Computed values

DFT-HSE06 run on substitutional Si on the C site near the SiO2/4H-SiC(1-100) interface, 1.0 Å past interface 2 into 4H-SiC, position bonded to 4 silicon atoms (remark: one site in one model) finished: net magnetic moment (spin only) in charge state +1 = 1 μ_B, distance from the Si atom to its nearest bonded neighbour, Si, charge state +1 = 2.180 angstrom, IAO charge on the silicon atom (q = +1) = -0.20 e, peak single-atom spin from Hirshfeld population analysis, on Si, in the +1 charge state = 0.24 μ_B
DFT-HSE06 run on dangling Si bond with mixed Si2O back-bonding and added H, near the interface of Hf0.5Zr0.5O2/SiO2 on Si(001), distance from interface 1 0.6 Å, within Si, upper (001) face adjoining SiO2 (remark: one site in one model) finished: net magnetic moment (spin only) in charge state 0 = 0.00 μ_B
HSE06-D3(BJ) on r2SCAN+rVV10 geometries run on single Si atom on freestanding graphene with a pore formed by removing one C₆ ring and replacing the 6 edge atoms with O, activated complex for permeation (remark: bonds of the sheet break open) finished: total magnetization = 2 μ_B
DFT-HSE06 run on coplanar F_S–V_S defect pair in 2D 2H-WS2 (free-standing monolayer) (remark: such sites, shapes and spins missed their lab check) finished: μ_spin, net, at charge -1 = 0.0 μ_B, shortest F–W interatomic distance at charge -1 = 2.15 angstrom, Bader (QTAIM) charge of the F atom, q = -1 = -0.76 e
DFT-HSE06 run on an adatom of Hf on free-standing monolayer 1T-HfS2 (remark: such sites, shapes and spins missed their lab check) finished: μ_spin, net, at charge 0 = 2 μ_B, μ_spin, net, at charge -1 = 1 μ_B, μ_spin, net, at charge -2 = 0.0 μ_B
DFT-HSE06 run on O vacancy with 2 F atoms added near the interface between amorphous Al2O3 and β-Ga2O3(-201), at a depth of 0.7 Å in amorphous Al2O3 from interface 2 (remark: one site in one model) finished: net magnetic moment (spin only) in charge state 0 = 0.00 μ_B
DFT-HSE06 run on silicon on the aluminum site with added hydrogen near the interface of a-Al2O3 on a-InGaZnO4, at a depth of 0.9 Å in amorphous Al2O3 from interface 1 (remark: one site in one model; the passivant doesn't stay bonded at the defect) finished: net magnetic moment (spin only) in charge state +1 = 1 μ_B, peak single-atom spin from Hirshfeld population analysis, on H, in the +1 charge state = 0.57 μ_B
DFT-HSE06 run on a Ge dangling bond (backed by three Ge) near the interface of SiO2 on Ge(001), 1.0 Å into the Ge from interface 2 (remark: one site in one model) finished: net magnetic moment (spin only) in charge state 0 = 1 μ_B, distance from the Ge atom to its nearest bonded neighbour, Ge, charge state 0 = 2.453 angstrom, IAO charge on the germanium atom (q = 0) = 0.09 e, peak single-atom spin from Hirshfeld population analysis, on Ge, in the 0 charge state = 0.51 μ_B
DFT-HSE06 run on near-interface H interstitial at Al2O3 on In0.5Ga0.5As(110), 8.0 Å into the In0.5Ga0.5As from interface 2, the lower (110) face of In0.5Ga0.5As against Al2O3, bonded to 1 As at charge +1, bonded to 1 Ga at charge -1 (remark: one site in one model) finished: net magnetic moment (spin only) in charge state -1 = 0.00 μ_B, closest-neighbor bond length of the H atom, to Ga, charge state -1 = 1.655 angstrom, IAO charge on the hydrogen atom (q = -1) = -0.19 e
DFT-HSE06 run on a Ge dangling bond (backed by three Ge) near the interface of GeO2 on Ge(111), 0.8 Å into the Ge from interface 2 (remark: one site in one model) finished: net magnetic moment (spin only) in charge state -1 = 0.00 μ_B, distance from the Ge atom to its nearest bonded neighbour, Ge, charge state -1 = 2.501 angstrom, IAO charge on the germanium atom (q = -1) = 0.00 e
rev-vdW-DF2 on r2SCAN+rVV10 geometries run on lone F atom on monolayer h-BN (free-standing) with an SW (5-7-7-5) defect, the relaxed defect's two sides differ, and one is called the upper, at its deepest site (remark: bonds of the sheet break open; new bonds form within the sheet; the atom heals the defect) finished: total magnetization = 1 μ_B
rev-vdW-DF2 on r2SCAN+rVV10 geometries run on one N atom on free-standing monolayer h-BN with a 21.8° tilt boundary of pentagons and heptagons, with B-B bonds, the relaxed defect's two sides differ, and one is called the upper, where it lands from below finished: total magnetization = 1 μ_B
DFT-HSE06 run on O vacancy plus added NH near the interface between amorphous HfO2 and the amorphous In2O3 beneath it, at a depth of 1.3 Å in amorphous In2O3 from interface 1 (remark: one site in one model; the passivant doesn't stay bonded at the defect; the defect moves or rebonds away from this site; its depth differs with its charge) finished: net magnetic moment (spin only) in charge state +5 = 1 μ_B, peak single-atom spin from Hirshfeld population analysis, on N, in the +5 charge state = 0.47 μ_B
rev-vdW-DF2 on r2SCAN+rVV10 geometries run on one F atom + pristine monolayer graphene (free-standing), activated complex for permeation (remark: bonds of the sheet break open) finished: total magnetization = 0.92 μ_B
DFT-HSE06 run on Rh_Pt–V_Se complex in free-standing monolayer 1T-PtSe2 (remark: such sites, shapes and spins missed their lab check) finished: μ_spin, net, at charge +1 = 0.0 μ_B, shortest Rh–Se interatomic distance at charge +1 = 2.39 angstrom, Bader (QTAIM) charge of the Rh atom, q = +1 = 0.24 e, μ_spin, net, at charge 0 = 1 μ_B, shortest Rh–Se interatomic distance at charge 0 = 2.39 angstrom, Bader (QTAIM) charge of the Rh atom, q = 0 = 0.27 e
DFT-HSE06 run on interstitial H near the interface of amorphous ZrO2 on amorphous Al2O3, 4.7 Å into the amorphous Al2O3 from interface 2, bonded to 1 O at charge +1, bonded to 2 Al at charge -1 (remark: one site in one model) finished: net magnetic moment (spin only) in charge state 0 = 1 μ_B, IAO charge on the hydrogen atom (q = 0) = 0.03 e, peak single-atom spin from Hirshfeld population analysis, on H, in the 0 charge state = 0.38 μ_B
DFT-HSE06 run on N-decorated O vacancy near the SiO2/Si(001) interface in model 3, at a depth of 0.4 Å in amorphous SiO2 from interface 1 (remark: one site in one model; the defect moves or rebonds away from this site) finished: net magnetic moment (spin only) in charge state +1 = 0.00 μ_B, closest-neighbor bond length of the N atom, to Si, charge state +1 = 1.748 angstrom, IAO charge on the nitrogen atom (q = +1) = -1.08 e
r2SCAN+rVV10 run on one He atom on free-standing monolayer 1H-MoSe2 with O in place of one Se of the upper face, in its physisorption well on the upper side finished: total magnetization = 0.00 μ_B
DFT-HSE06 run on Si on Al's site near the interface of Al2O3 on Si(001), 1.6 Å into the amorphous Al2O3 from interface 2, the lower (001) face of Si against Al2O3, at a site bonded to 4 O (remark: one site in one model) finished: net magnetic moment (spin only) in charge state +1 = 0.00 μ_B, closest-neighbor bond length of the Si atom, to O, charge state +1 = 1.571 angstrom, IAO charge on the silicon atom (q = +1) = 1.81 e
DFT-HSE06 run on SiO2 on Si0.75Ge0.25(001) strained to the silicon lattice, Si dangling bond (backed by two Si and one Ge, a centre of the Pb family) with added NH2 near the interface, located in Si0.75Ge0.25, interface 1 at a distance of 0.9 Å (remark: one site in one model) finished: net magnetic moment (spin only) in charge state 0 = 0.00 μ_B
HSE06+D3(BJ) run on interstitial H near the interface of amorphous HfO2 on monolayer WSe2, 0.4 Å into the monolayer WSe2 from interface 2, bonded to 1 O at charge +1, bonded to 2 Hf at charge -1 (remark: one site in one model; its depth differs with its charge) finished: net magnetic moment (spin only) in charge state -1 = 0.00 μ_B, closest-neighbor bond length of the H atom, to Hf, charge state -1 = 2.042 angstrom, IAO charge on the hydrogen atom (q = -1) = -0.31 e
DFT-HSE06 run on Si dangling bond (backed by two N and one O) with added O near the interface of Si4O5N2 on Si(001), at a depth of 4.1 Å in amorphous Si4O5N2 from interface 1 (remark: one site in one model; the passivant also bonds to other atoms; its rebonding leaves an atom further out short of a bond) finished: net magnetic moment (spin only) in charge state +1 = 0.00 μ_B, closest-neighbor bond length of the O atom, to Si, charge state +1 = 1.642 angstrom, IAO charge on the oxygen atom (q = +1) = -0.92 e
DFT-HSE06 run on O vacancy with added NH near the interface of HfO2/SiO2 on Si(001) (model 2), distance from interface 1 0.0 Å, within Si, upper (001) face adjoining SiO2 (remark: one site in one model) finished: net magnetic moment (spin only) in charge state 0 = 0.00 μ_B
DFT-HSE06 run on interstitial O near the interface of Al2O3 on Ge(001), 1.5 Å into the Ge from interface 2, the lower (001) face of Ge against Al2O3, bonded to 2 Ge at charge 0, bonded to 1 Al + 2 Ge at charge -2 (remark: one site in one model) finished: net magnetic moment (spin only) in charge state -2 = 0.00 μ_B, closest-neighbor bond length of the O atom, to Ge, charge state -2 = 1.809 angstrom, IAO charge on the oxygen atom (q = -2) = -0.83 e